Calculated properties

Li4MnPd5 (space group P4/mmm)
functional: GGA-PBEsol
remark: not the ground state; doubtful: two programs disagree under PBEsol
density of states within about 0.2 eV of the Fermi level: 0.328 states/eV per atom
largest spin moment on one atom: 3.862 μB

UCr2 (space group Fd-3m)
functional: GGA-PBEsol
remark: without LO-TO splitting
top optical phonon: 394 cm⁻¹

Ru5CoNi2 (space group I4/mmm)
functional: OFR2
net moment: 0.2 μB per atom

LaAu2ZnPb (space group P4/nmm)
functional: MACE-MPA-0 (machine-learned potential)
energy of formation: -0.5 eV per atom